Computed values

When monoclinic In₂Al₄AsPSb₄ [No. 8] is calculated with MS0, the enthalpy of mixing ΔH_mix from the P3m1 end members InAl₂PSb₂ and InAl₂AsSb₂ is -0.387 meV/atom.